{"formula": "CaRh3Sn2", "sg": "P6/mmm, No. 191", "case": "in the CaRh3Ge2 lattice", "xc": "DFT-HSE06", "remark": "doubtful", "mean density of states in a window of roughly ±0.2 eV centred on E_F [states/eV per atom]": 0.248}
{"formula": "Nb4O5", "sg": "I4/m", "xc": "r2SCAN-L", "mean density of states in a window of roughly ±0.2 eV centred on E_F [states/eV per atom]": 0.362}
{"formula": "LiEuBi", "sg": "P63/mmc", "case": "on the lattice of LiBaBi", "xc": "r2SCAN+SOC", "remark": "doubtful", "mean density of states in a window of roughly ±0.2 eV centred on E_F [states/eV per atom]": 0.737}
{"formula": "delta-Ni5Ga3", "xc": "DFT-r2SCAN", "mean density of states in a window of roughly ±0.2 eV centred on E_F [states/eV per atom]": 0.463}
{"formula": "Pt2Si", "sg": "I4/mmm", "xc": "AM05", "mean density of states in a window of roughly ±0.2 eV centred on E_F [states/eV per atom]": 0.252, "mean Fermi speed [10⁵ m/s]": 10.42}
{"formula": "NbMo2Ni", "sg": "R-3m, No. 166", "xc": "DFT-PBEsol", "mean density of states in a window of roughly ±0.2 eV centred on E_F [states/eV per atom]": 0.952, "mean Fermi speed [10⁵ m/s]": 4.108}
{"formula": "CaSiSe3", "sg": "Pm-3m, No. 221", "xc": "DFT-PBEsol", "mean density of states in a window of roughly ±0.2 eV centred on E_F [states/eV per atom]": 0.423, "polycrystalline shear modulus in the Voigt-Reuss-Hill approximation [GPa]": 27.24, "Young's modulus (Voigt–Reuss–Hill average) [GPa]": 71.40, "stiffness matrix element C11 [GPa]": 117.1, "stiffness matrix element C12 [GPa]": 35.67, "stiffness matrix element C44 [GPa]": 20.70}
{"formula": "Mo5V3", "sg": "Cmmm", "xc": "v2-sregTM", "mean density of states in a window of roughly ±0.2 eV centred on E_F [states/eV per atom]": 0.536}
{"formula": "CdAsI", "sg": "P2_1/m, No. 11", "xc": "DFT (LDA)", "mean density of states in a window of roughly ±0.2 eV centred on E_F [states/eV per atom]": 0.178}
{"formula": "β-WB", "sg": "Cmcm", "case": "+2.4% biaxial strain in the (001) plane, other dimensions held", "xc": "DFT-HSE06", "mean density of states in a window of roughly ±0.2 eV centred on E_F [states/eV per atom]": 0.351, "mean Fermi speed [10⁵ m/s]": 7.470, "E(ε) − E(0) [meV/atom]": 30.50, "mean in-plane normal stress in the tension-positive convention [GPa]": 18.62}
{"formula": "VTe2", "sg": "R3m", "case": "at 0.5 GPa", "xc": "DFT-r2SCAN", "mean density of states in a window of roughly ±0.2 eV centred on E_F [states/eV per atom]": 0.257, "mean Fermi speed [10⁵ m/s]": 2.033, "degree of spin polarisation around E_F [%]": 69.50, "largest local magnetic moment (spin contribution) [μB]": 1.254}
{"formula": "InRu2P", "sg": "Cmcm", "case": "on the lattice of MgRu2P", "xc": "DFT-r2SCAN", "mean density of states in a window of roughly ±0.2 eV centred on E_F [states/eV per atom]": 0.633}